DFT results

[r2SCAN+rVV10] NiPtBi4 in P2/m: unscreened free-carrier plasma energy ħω_p = 5.95 eV, smallest eigenvalue of the unscreened plasma frequency tensor = 5.03 eV, lowest plasmon energy ħω_pl = 15.82 eV, localized surface plasmon resonance quality factor −ε1/ε2 at 633 nm = 0.27, αs (opaque sample) = 31 %, VLT (10 nm film) = 19 %
[r2SCAN] SrNi4Ge2 in I4/mcm: Ni 3d PDOS per atom integrated over occupied states = 8.9, occupied Ni 3d band centre relative to EF = -1.83 eV, Ge 4s PDOS per atom integrated over occupied states = 1.5, occupied Ge 4s band centre relative to EF = -9.38 eV, Ge 4p PDOS per atom integrated over occupied states = 3.3, occupied Ge 4p band centre relative to EF = -3.75 eV